DFT results

With GFN1-xTB (tight binding), we obtain for SnSi₂Ge₃ (Cm, #8) (-1% biaxial strain in the (001) plane) a strain energy of 1.863 meV/atom and a half-trace of the in-plane stress tensor (compression negative) of -1.209 GPa.
Calculations on W5TaAl2 (P-4m2) with PBEsol yield a compression modulus of 255 GPa.
Calculations on NbPdGe (P6̄2m, #189) with PBEsol yield an elastic stiffness c33 of 262.2 GPa, an elastic stiffness c44 of 110.8 GPa, a Hill-averaged Poisson ratio of 0.309, a vL (polycrystal) of 5.700 km s⁻¹, a polycrystalline transverse sound velocity of 2.995 km s⁻¹ and a θD from elastic constants of 399.3 K.
With LAK, we obtain for CdHg₃Te₄ (I4̄2m, #121) (at 3 GPa) an atomic volume of 35 Å³/atom.